Computed values

At the DFT-HSE06 level, Ti substituting for Ta (site 1 of 4) in Ta2CN (P-6m2) (12.5% Ti) shows a density of states N(E) averaged over approximately E$_{F}$ ± 0.4 eV of 0.266 states/eV per atom, a spin polarization ratio near the Fermi energy of -22.14 %, a total spin magnetic moment of the cell of 4.016 Bohr magnetons and a highest spin moment of any atom of 0.624 Bohr magnetons. According to r²SCAN+rVV10, Co7Ge3Si (P3m1) (remark: doubtful: the run may have ended in a false, metastable or unconverged electronic or spin state) has a density of states N(E) averaged over approximately E$_{F}$ ± 0.4 eV of 0.784 states/eV per atom and a spin polarization ratio near the Fermi energy of -43.66 %. According to AM05, a titanium dopant on a vanadium site ($\mathrm{Ti_{V}}$) in tetragonal Ba2 O5 V2 (P4/mmm) (on 1 of 8 sublattice sites) has a density of states N(E) averaged over approximately E$_{F}$ ± 0.4 eV of 0.546 states/eV per atom, a spin polarization ratio near the Fermi energy of 47.46 % and a highest spin moment of any atom of 1.940 Bohr magnetons. According to SOGGA, monoclinic Ag6 Au1 In2 (C2/m) has a density of states N(E) averaged over approximately E$_{F}$ ± 0.4 eV of 0.274 states/eV per atom. According to SCAN+rVV10, Pd3AgZn (C2/m) has a density of states N(E) averaged over approximately E$_{F}$ ± 0.4 eV of 0.428 states/eV per atom. At the DFT-r2SCAN level, rhombohedral Ga1 Ni3 Zn3 (R$\bar{3}$m) shows a density of states N(E) averaged over approximately E$_{F}$ ± 0.4 eV of 0.429 states/eV per atom. According to DFT-r2SCAN, a neutral carbon interstitial ($\mathrm{C_{i}}$) in orthorhombic C7 Ge1 Si7 Sn1 (Pmm2) (32-atom supercell) has a density of states N(E) averaged over approximately E$_{F}$ ± 0.4 eV of 0.194 states/eV per atom. At the DFT-PBEsol level, a gold dopant on a rhodium site ($\mathrm{Au_{Rh}}$) in tetragonal Fe1 Hf3 Rh2 (P4/mmm) (on 1 of 8 sublattice sites) shows a density of states N(E) averaged over approximately E$_{F}$ ± 0.4 eV of 0.764 states/eV per atom, a spin polarization ratio near the Fermi energy of 11.78 %, a total spin magnetic moment of the cell of 2.451 Bohr magnetons and a highest spin moment of any atom of 0.950 Bohr magnetons. At the GAM level, a neutral titanium monovacancy ($\mathrm{V_{Ti}}$) in cubic N1 Ta1 Ti3 (Pm$\bar{3}$m) (40-atom supercell) shows a density of states N(E) averaged over approximately E$_{F}$ ± 0.4 eV of 0.791 states/eV per atom. According to DFT-PBEsol, a copper dopant on a manganese site ($\mathrm{Cu_{Mn}}$) in tetragonal Fe7 Mn1 (P4/mmm) (on 1 of 4 sublattice sites) has a density of states N(E) averaged over approximately E$_{F}$ ± 0.4 eV of 1.063 states/eV per atom, a spin polarization ratio near the Fermi energy of 32.28 %, a total spin magnetic moment of the cell of 61.09 Bohr magnetons and a highest spin moment of any atom of 2.319 Bohr magnetons. At the DFT-r2SCAN level, Ni3AgC (Pm-3m) shows a density of states N(E) averaged over approximately E$_{F}$ ± 0.4 eV of 0.722 states/eV per atom, a spin polarization ratio near the Fermi energy of -8.08 % and a highest spin moment of any atom of 0.295 Bohr magnetons. At the DFT-r2SCAN level, Ge substituting for Al (next to 2 Al, 4 B and 8 Ru) in Ru4Al3B2 (P4/mmm) (1 in 12) shows a density of states N(E) averaged over approximately E$_{F}$ ± 0.4 eV of 0.243 states/eV per atom. According to HSE12s, a neutral N interstitial in Cr8Rh (I4/mmm) (27-atom cell) has a density of states N(E) averaged over approximately E$_{F}$ ± 0.4 eV of 0.625 states/eV per atom. According to DFT-HSE06, triclinic Pd13 Si2 (P$\bar{1}$) has a density of states N(E) averaged over approximately E$_{F}$ ± 0.4 eV of 0.467 states/eV per atom. At the HSEsol level, a niobium dopant on a molybdenum site ($\mathrm{Nb_{Mo}}$) in monoclinic ordered W$_{0.75}$Mo$_{0.25}$ (C2/m) (on 1 of 8 sublattice sites) shows a density of states N(E) averaged over approximately E$_{F}$ ± 0.4 eV of 0.355 states/eV per atom. At the DFT-PBEsol level, a germanium dopant on an aluminum site ($\mathrm{Ge_{Al}}$) (next to 6 Al, 3 Co, 4 Rh and 1 Ru) in monoclinic Al5 Co2 Rh2 Ru1 (Cm) (on 1 of 15 sublattice sites) (remark: doubtful: it relaxed to a cell whose proportions differ from the given one's by over 8%) shows a density of states N(E) averaged over approximately E$_{F}$ ± 0.4 eV of 0.286 states/eV per atom.